DFT results

amorphous In-Ga oxide (In:Ga = 1:2), O atom (bonded to 1 In and 2 Ga; 3.00 Å from the defect) at interstitial H (charge +1; as a hydroxyl; nearest metals Ga at 2.3 Å, Ga at 2.4 Å, In at 2.5 Å, Ga at 3.0 Å and In at 3.0 Å) / LAK on r2SCAN geometries (remark: such values missed their lab check; a learned potential made the glass) / NQCC C_Q for ¹⁷O 4.72 MHz
amorphous In-Ga-Zn-O (In:Ga:Zn = 2:1:2), O atom (bonded to 1 In, 1 Ga and 1 Zn; 3.83 Å from the defect) at an O vacancy holding one H (charge +1; as H on metal; the missing O was bonded to 1 In and 3 Zn; nearest metals Zn at 1.9 Å, Zn at 2.3 Å, Zn at 2.5 Å, In at 2.8 Å and Zn at 3.8 Å) / DFT (r2SCAN) (remark: such values missed their lab check; a learned potential made the glass) / NQCC C_Q for ¹⁷O 4.39 MHz / EFG asymmetry parameter η 0.44
amorphous InGaO_x (In/Ga = 2/1), O atom (bonded to 3 In at 2.03 to 2.10 Å), non-defective cell, melt-quench realization 4 / LAK on r2SCAN geometries (remark: such values missed their lab check; a learned potential made the glass) / NQCC C_Q for ¹⁷O 4.63 MHz
amorphous In2O3, O atom (bonded to 3 In; 3.45 Å from the defect) at an O vacancy (charge +2; the missing O was bonded to 4 In; nearest metals In at 2.1 Å, In at 2.1 Å, In at 2.6 Å, In at 3.0 Å and In at 3.5 Å) / DFT (r2SCAN) (remark: such values missed their lab check; a learned potential made the glass) / NQCC C_Q for ¹⁷O 5.33 MHz / EFG asymmetry parameter η 0.25
amorphous GaZnO_x (Ga/Zn = 1/1), O atom (bonded to 2 Ga and 1 Zn at 1.81 to 1.93 Å), non-defective cell, melt-quench realization 8 / r2SCAN with semicore states (remark: such values missed their lab check; a learned potential made the glass) / NQCC C_Q for ¹⁷O 5.87 MHz
a-InGaZnO$_4$ obtained at a quenching rate of 3 K ps⁻¹, O atom (bonded to 1 In, 1 Ga and 1 Zn; 2.64 Å from the defect) at interstitial H (charge -1; as a hydroxyl; nearest metals Zn at 2.5 Å, In at 2.5 Å, Zn at 2.5 Å, In at 2.6 Å and Zn at 2.6 Å) / LAK on r2SCAN geometries (remark: such values missed their lab check; a learned potential made the glass; it may ionize in a larger cell; metals trap two of the electrons, and in HSE06 such forms are almost never as stable as charge +1; includes a lasting rearrangement of the glass) / NQCC C_Q for ¹⁷O 4.67 MHz
amorphous In-Ga-Zn-O (In:Ga:Zn = 4:1:1), O atom (bonded to 1 In and 3 Ga; 3.91 Å from the defect) at interstitial H (charge -1; as H on metal; nearest metals In at 1.9 Å, In at 2.0 Å, In at 2.7 Å, In at 2.9 Å and In at 3.5 Å) / HSE06 on r2SCAN geometries (remark: such values missed their lab check; a learned potential made the glass; usually not the lowest form at this charge) / NQCC C_Q for ¹⁷O -3.51 MHz
amorphous In-Ga-Zn-O (In:Ga:Zn = 2:1:3), O atom (bonded to 4 Zn; 3.47 Å from the defect) at an O vacancy (charge +2; the missing O was bonded to 2 In and 1 Zn; nearest metals Zn at 2.3 Å, In at 2.3 Å, In at 2.8 Å, In at 3.1 Å and In at 3.2 Å) / HSE06 on r2SCAN geometries (remark: such values missed their lab check; a learned potential made the glass) / NQCC C_Q for ¹⁷O -2.23 MHz
amorphous InGaO_x (In/Ga = 3/1), O atom (bonded to 4 In; 2.86 Å from the defect) at interstitial H (charge +1; as a hydroxyl; nearest metals In at 2.5 Å, In at 2.7 Å, In at 2.9 Å, In at 3.2 Å and In at 3.3 Å) / DFT (r2SCAN) (remark: such values missed their lab check; a learned potential made the glass) / NQCC C_Q for ¹⁷O -1.87 MHz / EFG asymmetry parameter η 0.11
amorphous GaZnO_x (Ga/Zn = 1/2), O atom (bonded to 4 Zn; 3.64 Å from the defect) at an O vacancy holding one H (charge +1; as H on metal; the missing O was bonded to 4 Zn; nearest metals Zn at 1.7 Å, Zn at 1.9 Å, Zn at 2.1 Å, Zn at 2.4 Å and Zn at 3.4 Å) / DFT (r2SCAN) (remark: such values missed their lab check; a learned potential made the glass) / NQCC C_Q for ¹⁷O 2.36 MHz / EFG asymmetry parameter η 0.66
amorphous In-Ga-Zn-O (In:Ga:Zn = 10:1:1), O atom (bonded to 4 In; 2.74 Å from the defect) at an O vacancy (charge 0; the missing O was bonded to 4 In; nearest metals In at 1.4 Å, In at 2.1 Å, In at 2.2 Å, In at 2.5 Å and In at 3.8 Å) / DFT (r2SCAN) (remark: such values missed their lab check; a learned potential made the glass; it may ionize in a larger cell) / NQCC C_Q for ¹⁷O 0.90 MHz / EFG asymmetry parameter η 0.36
amorphous GaZnO_x (Ga/Zn = 1/5), O atom (bonded to 2 Ga and 1 Zn; 2.91 Å from the defect) at an O vacancy (charge 0; the missing O was bonded to 1 Ga and 2 Zn; nearest metals Ga at 1.5 Å, Zn at 1.5 Å, Zn at 1.8 Å, Ga at 3.1 Å and Zn at 3.2 Å) / LAK on r2SCAN geometries (remark: such values missed their lab check; a learned potential made the glass) / NQCC C_Q for ¹⁷O 3.76 MHz
amorphous InZnO_x (In/Zn = 5/1), O atom (bonded to 2 In and 1 Zn; to 3 In and 1 Zn without the defect; 2.61 Å from the defect) at interstitial H (charge +1; as a hydroxyl; nearest metals In at 2.6 Å, In at 2.7 Å, In at 2.8 Å, In at 2.9 Å and In at 3.0 Å) / LAK on r2SCAN geometries (remark: such values missed their lab check; a learned potential made the glass) / NQCC C_Q for ¹⁷O 3.15 MHz
amorphous In-Ga-Zn-O (In:Ga:Zn = 1:3:6), O atom (of a hydroxyl; neighbours Zn at 1.95 Å (which has 3 O), Zn at 2.00 Å (4 O), Zn at 2.22 Å (5 O); H at 0.976 Å; 0.98 Å from the defect) at interstitial H (charge -1; as a hydroxyl; nearest metals Zn at 2.4 Å, Ga at 2.4 Å, Zn at 2.5 Å, Zn at 2.6 Å and Ga at 2.6 Å) / HSE06 on r2SCAN geometries (remark: such values missed their lab check; a learned potential made the glass; metals trap two of the electrons, and in HSE06 such forms are almost never as stable as charge +1; includes a lasting rearrangement of the glass) / NQCC C_Q for ¹⁷O -5.82 MHz / EFG asymmetry parameter η 0.22
amorphous GaZnO_x (Ga/Zn = 2/1), O atom (bonded to 3 Ga; 3.94 Å from the defect) at interstitial H (charge -1; as a hydroxyl; nearest metals Zn at 2.3 Å, Ga at 2.5 Å, Ga at 3.1 Å, Zn at 3.4 Å and Ga at 3.4 Å) / HSE06 on r2SCAN geometries (remark: such values missed their lab check; a learned potential made the glass; metals trap two of the electrons) / NQCC C_Q for ¹⁷O 3.96 MHz
amorphous InZnO_x (In/Zn = 1/2), O atom (bonded to 2 In and 2 Zn; 2.77 Å from the defect) at interstitial H (charge +1; as a hydroxyl; nearest metals Zn at 2.4 Å, Zn at 2.5 Å, Zn at 2.5 Å, In at 2.6 Å and Zn at 2.6 Å) / LAK on r2SCAN geometries (remark: such values missed their lab check; a learned potential made the glass) / NQCC C_Q for ¹⁷O 2.41 MHz